First-principles data

[mBEEF] Ge1 O4 Sn1 (Cmmm, No. 65), +1.2% isotropic strain within the (100) plane: mh* (harmonic average over directions) = 1.466 m_e, strain energy per atom = 2.884 meV/atom, average in-plane stress (tensile positive) = 5.963 GPa
[LDA (VWN)] As3 Be4 Cs1 (P4/mmm, No. 123): mh* (harmonic average over directions) = 0.257 m_e